Calculated properties

| formula | space group | functional | net magnetic moment [μB/atom] |
|---|---|---|---|
| rhombohedral MgS2Sr | R-3m | DFT (r2SCAN) | 0.00 |